When the (110) facet of Gd3GaO6 (No. 36) is calculated with r2SCAN, the ionization potential (IP) is 5.36 eV. We ran r2SCAN on CaSc2O (No. 129) (remark: the magnetic order is undecided) and found that its net magnetic moment μ is 0.12 μB per atom. We ran r2SCAN on NiPSe (Pbcn) and found that its net magnetic moment μ is 0.00 μB per atom. When Cs2RbCuWSeS4 (No. 11) is calculated with r2SCAN+rVV10, the net magnetic moment μ is 0.00 μB per atom. When Ta3Co3GaSn2 (No. 44) is calculated with r2SCAN (remark: the magnetic order is undecided), the maximum on-site magnetic moment is 0.49 μB, the magnetization is 0.00 T, the magnitude of the spin polarization at the Fermi level is 0.00 % and the E(lowest non-FM order) − E(FM) is 0.0 meV per magnetic atom. We ran HSE06 on Y3W2SbO12 (P2) and found that its theoretical lowest direct bandgap is 2.95 eV. We ran r2SCAN on Ca5Sc2O8 (C2/m) and found that its formation enthalpy is -3.40 eV atom⁻¹. When Pt5Te7 (No. 156) is calculated with r2SCAN+D4, the formation enthalpy is -0.20 eV atom⁻¹. When Cu16CdGa15Se16S15At (No. 1) is calculated with PBEsol, the atomic volume is 20.3 A^3/atom. When NiAg2In6 (No. 164) is calculated with r2SCAN, the net magnetic moment μ is 0.00 μB per atom. We ran r2SCAN+rVV10 on Ba2BiScO6 (Fm-3m) and found that its mass density is 7.11 g cm⁻³, its formation energy with respect to competing phases is -113 meV atom⁻¹ and its atomisation energy per atom is 5.59 eV atom⁻¹. When Si3As2H6 (No. 217) is calculated with r2SCAN, the mass density is 1.91 g cm⁻³, the formation energy with respect to competing phases is 24 meV atom⁻¹ and the atomisation energy per atom is 3.09 eV atom⁻¹. We ran r2SCAN on the (100) facet of Re3TcGa2Al2Si4 (No. 99) and found that its specific surface energy is 2.54 J/m^2. We ran r2SCAN on the (001) facet of Ta2FeOsAl2 (No. 11) and found that its work function is 4.35 eV. When IrPt3Sb4 (No. 164) is calculated with r2SCAN, the net magnetic moment μ is 0.00 μB per atom. When Y3Pt4Ge6 (No. 11) is calculated with r2SCAN, the bulk modulus is 130 GPa. When PrBr2Cl (No. 11) is calculated with r2SCAN+rVV10, averaged at 300 K, the average hole effective mass is 2.30 mₑ. We ran r2SCAN+rVV10 on the (10-11) facet of La3Os4Ir2 (No. 164) and found that its work function is 2.64 eV. When the (10-14) surface of Sr2TeSe (R-3m) is calculated with r2SCAN+rVV10, the specific surface energy is 0.46 J/m^2. We ran HSE06 on Cd5Se4S (P3m1) and found that its theoretical lowest direct bandgap is 1.57 eV. We ran r2SCAN on CoPtHg8 (No. 221) and found that its formation enthalpy is 0.00 eV atom⁻¹. When RuTaO4 (No. 18) is calculated with r2SCAN, the formation enthalpy is -2.19 eV atom⁻¹. When In2IrO6 (No. 136) is calculated with r2SCAN+rVV10, the shear modulus μ is 52 GPa and the Young's modulus (Y) is 143 GPa. We ran r2SCAN on Nb2Co3Ge (No. 194) and found that its atomic volume is 13.7 A^3/atom.